Simulation summary

Within r²SCAN, the Σ37 (743)[-111] symmetric tilt grain boundary in diamond-cubic Si (remark: may depend on the cell's size) is found to have a radius of the largest interstitial hole, to the nearest nucleus of 2.88 Å.
dissociation of adsorbed Al(CH3)2ClF into Al(CH3)2F* and Cl* on Al-terminated RuAl(100) was studied in rev-vdW-DF2 (remark: this method missed its lab check), where its activation barrier from the adsorbed reactant equals 0.09 eV.
Tricarbonyl(trimethylenemethane)ruthenium adsorbed on a full inhibitor layer of iodoethane (bound by EtI → C2H5* + I*; 2.7 per nm²) on bare Cu(111) surface (surface cell area 1.48 nm²) was studied in r²SCAN+rVV10 (remark: not checked against measurements), where its molecular adsorption energy (negative if bound) equals -0.47 eV.
Trimethylgallium adsorbed on a full inhibitor layer of aniline (bound by aniline + OH* → C6H6N* + H2O; 4.5 per nm²), less one molecule per cell, on a-Al2O3 with a surface OH coverage of 7.2 per nm² (surface cell area 1.11 nm²) was studied in transition-state theory on rev-vdW-DF2//r²SCAN+rVV10 (remark: not checked against measurements; one patch of a glass that a learned potential made; the slab has a lower form; with estimated vibrations), where its Arrhenius activation energy of molecular desorption (250 °C) equals 0.66 eV, its log10 of the rate constant of molecular desorption in s⁻¹ (150 °C) equals 8.3, its log10 of the rate constant of molecular desorption in s⁻¹ (250 °C) equals 9.8 and its log10 of the rate constant of molecular desorption in s⁻¹ (350 °C) equals 10.8.
The initial uptake of MoCl5 after the inhibitor diethyl disulfide (100 Pa; a full layer wherever it stays) on uncovered W(110) vs. NH2/NH-terminated amorphous Si3N4 (4.3 and 4.3 per nm² respectively) (under 10 Pa of precursor) was studied in transition-state theory on optB88-vdW//r²SCAN+rVV10 (no better than guessing on published processes) (remark: r2SCAN+rVV10 missed its lab check on sticking probabilities; first steps on ideal surfaces, not a film's selectivity; one patch of a glass that a learned potential made; the slab has a lower form; this approach missed its lab check on selectivity; uptake on Si3N4 may be too high; uptake on W(110) is rough), where its log10 of the uptake rate on W(110) over that on Si3N4 (250 °C) equals 0.0, its log10 of the uptake rate on W(110) over that on Si3N4 (400 °C) equals 0.0 and its log10 of the uptake rate on W(110) over that on Si3N4 (550 °C) equals 0.4.
Tetrakis(ethylmethylamido)hafnium adsorbed on methylated amorphous SiO2 (a model of SiOCH), with 2.8 Si-CH3 and 1.4 OH per nm² (1.45 nm² cell) was studied in ωB97M-V//r²SCAN+rVV10 (remark: not checked against measurements; one patch of a glass that a learned potential made; the slab may have a lower form), where its molecular adsorption energy (negative if bound) equals -1.12 eV.
Ru(CH2CHCHCH2)(PhEt) adsorbed on Ru(0001) precovered with 1.3 PhEt per nm² (1.59 nm² cell, PhEt: ethylbenzene) was studied in RPBE//rev-vdW-DF2 (remark: the same calculation in rev-vdW-DF2 missed its lab check on clean surfaces), where its adsorption energy (negative if bound) equals 0.71 eV and its change in adsorption energy from the clean surface (positive if weaker) equals 1.12 eV.
SiH2(NEt2)2 adsorbed on TiN(111), with a full layer of O in the places of the next N (coverage 0.68 per nm², reacted: its Si on 1 O, rearranged, and in the adsorbate 1 Si-H bond opened and 1 N-H bond formed) was studied in r²SCAN+rVV10 (remark: not checked against measurements; an idealized termination; other products may be lower), where its reactive adsorption energy from the gas (negative if exothermic) equals -2.49 eV.